La2AsBr2 [R-3m] by vdW-DF3-opt2 -> ρ<sub>calc</sub> 5.34 g/cm³, energy relative to competing phases -12 meV/atom, DOS at E<sub>F</sub> 0.36 per eV per atom
orthorhombic BaPt<sub>3</sub>Zn<sub>2</sub> [Cmcm] by optB86b-vdW -> ρ<sub>calc</sub> 11.83 g/cm³, energy relative to competing phases 157 meV/atom, DOS at E<sub>F</sub> 0.41 per eV per atom
orthorhombic O<sub>4</sub>PdSr<sub>3</sub> [Pnma] by r2SCAN+rVV10 -> ρ<sub>calc</sub> 5.81 g/cm³, energy relative to competing phases 84 meV/atom, cohesive energy of the solid 5.14 eV/atom
Al2TeSe2 [Cmc21] by optB88-vdW -> ρ<sub>calc</sub> 4.36 g/cm³, energy relative to competing phases 62 meV/atom
hexagonal Pr<sub>4</sub>Si<sub>5</sub>Zn<sub>3</sub> [P-6m2] by r2SCAN -> ρ<sub>calc</sub> 5.84 g/cm³, DOS at E<sub>F</sub> 0.343 per eV per atom
monoclinic O<sub>8</sub>Pt<sub>2</sub>SnZn<sub>2</sub> [C2/m] by r2SCAN -> ρ<sub>calc</sub> 8.28 g/cm³, energy relative to competing phases 84 meV/atom, cohesive energy of the solid 4.26 eV/atom
CuAu-I ordered In<sub>0.5</sub>Ga<sub>0.5</sub>As by r2SCAN+rVV10 -> ρ<sub>calc</sub> 5.50 g/cm³, energy relative to competing phases 23 meV/atom, cohesive energy of the solid 3.33 eV/atom
tetragonal ordered Ge<sub>0.75</sub>Si<sub>0.25</sub>S<sub>2</sub> [P-4] by optB86b-vdW -> ρ<sub>calc</sub> 3.01 g/cm³, energy relative to competing phases 0 meV/atom